First-principles data

PBEsol gives a tungsten-for-molybdenum substitution in monoclinic Nb4MoSi3 (space group C2/c, monoclinic) (1 out of 4) a substitution energy of 0.2 eV.
PBEsol gives Sc6Se5S (space group C2/m) (remark: without LO-TO splitting) a top optical phonon of 417 cm⁻¹.